Simulation summary

Ta$_{4}$SiTe$_{4}$ (Pbam, orthorhombic), (100) slab by BEEF-vdW, on RPBE's structures -> H adsorption energy (BEEF-vdW) 0.83 eV
Sc4Pd3In (Im-3m), (110) surface, slab: large by BEEF-vdW, on RPBE's structures -> H adsorption energy (BEEF-vdW) -0.63 eV, O adsorption energy (BEEF-vdW) -2.75 eV, ΔE_H* − ΔE_O* from BEEF-vdW 2.12 eV
SnGe$_{2}$Si (I$\bar{4}$2d, tetragonal), (102) slab by BEEF-vdW, on RPBE's structures -> H adsorption energy (BEEF-vdW) -0.40 eV
TaZn$_{2}$Ga (P4/mmm, tetragonal), (111) slab by BEEF-vdW, on RPBE's structures -> H adsorption energy (BEEF-vdW) -0.64 eV
Ti$_{8}$C$_{4}$N (R$\bar{3}$m, rhombohedral), (01$\bar{1}$2) slab by BEEF-vdW, on RPBE's structures -> H adsorption energy (BEEF-vdW) -1.06 eV
Ni$_{3}$Ga$_{4}$Al$_{3}$ (Im$\bar{3}$m, cubic), (111) slab by BEEF-vdW, on RPBE's structures -> H adsorption energy (BEEF-vdW) -0.09 eV, adsorption energy ΔE$_{ads}$ of CO calculated with the BEEF-vdW functional -1.36 eV, BEEF-vdW adsorption energy of H relative to that of CO 1.27 eV
Zr$_{5}$S$_{2}$ (C2/c, monoclinic), (510) slab by BEEF-vdW, on RPBE's structures -> H adsorption energy (BEEF-vdW) -1.10 eV
Nb3Cr3C (Fd-3m), (111) surface by BEEF-vdW, on RPBE's structures -> H adsorption energy (BEEF-vdW) -1.02 eV, N adsorption energy (BEEF-vdW) -2.48 eV, ΔE_H* − ΔE_N* from BEEF-vdW 1.45 eV
sylvanite (AgAuTe$_{4}$), (010) slab by BEEF-vdW, on RPBE's structures (remark: relaxed again to a b axis 8% longer than its try's) -> H adsorption energy (BEEF-vdW) 0.75 eV, S adsorption energy (BEEF-vdW) 0.42 eV, ΔE_H* − ΔE_S* from BEEF-vdW 0.32 eV
Ti$_{3}$O$_{4}$ (I4/mmm, tetragonal), (100) slab, slab: large by BEEF-vdW, on RPBE's structures -> H adsorption energy (BEEF-vdW) 0.03 eV
FeB-type ZrGe, (210) slab by BEEF-vdW, on RPBE's structures -> H adsorption energy (BEEF-vdW) -0.01 eV
NbTe$_{4}$ (P4/mcc, tetragonal), (100) slab by BEEF-vdW, on RPBE's structures -> H adsorption energy (BEEF-vdW) 0.41 eV, S adsorption energy (BEEF-vdW) 0.55 eV, ΔE_H* − ΔE_S* from BEEF-vdW -0.14 eV